Computed values

Q: What does MACE-MPA-0 (machine-learned potential) give for tetragonal Eu3LuHg2Cd2 in P-4m2, tetragonal?
A: The shear modulus (Hill average) is 20.34 GPa, the Young's modulus (Hill average) is 51.78 GPa, the highest zone-centre vibration of the computed cell is 98.86 cm⁻¹, the energy of mixing from Eu2HgCd and Lu2HgCd in the Fm-3m structure is 24.73 meV/atom, the Poisson's ratio (Hill average) is 0.273 and the longitudinal speed of sound in a polycrystal is 2.680 km/s.

Task: estimate the DFT (PBEsol) result for the neutral Zn vacancy (VZn) (site 2 of 3) in trigonal ordered Cd0.25Zn0.75Te in P3m1, trigonal (32-atom cell, from the pure elements).
Answer: defect formation energy 2.15 eV

Q: What does DFT (PBE) give for the neutral Si vacancy (VSi) in trigonal TiSiC2 in P3m1, trigonal (36-atom cell)?
A: The calculated widest gap near the Fermi level is 0.754 eV and the calculated gap between filled and empty levels is 0.155 eV.

Task: estimate the DFT (PBE) result for the (11-20) facet of hexagonal AlCu in P-6m2, hexagonal (5.6 Å film).
Answer: work function 4.03 eV